Simulation summary

Compound & Functional & Remark & log10 doping limit (cm⁻³) \\
\hline
Ge grown at 900 °C and doped with Ga to 10^20.06 cm⁻³ & VASP (PBEsol) & in holes, at the solubility limit & 20.96 \\